Computed values

crystal; case; functional; DOS within ~0.4 eV of E_F [states/eV per atom]
cubic Laves phase NbCr2; Hf substituting for Cr, 25% Hf substitution; AM05; 0.809